Simulation summary

- disilicon dinitride oxide (Si2N2O) [Cmc21, orthorhombic], vanadium replacing silicon, charge 0, spin 1/2, about C1 symmetry, nucleus: V with 1 O at 1.75 Å and 3 N at 1.84 to 1.85 Å, part of the defect and with the most spin: r²SCAN on HSE06 geometries (remark: transition-metal guests' couplings missed their lab check; the orbital term is left out, and may be large) b(⁵¹V) (A_∥ = a + 2b) -85.7 MHz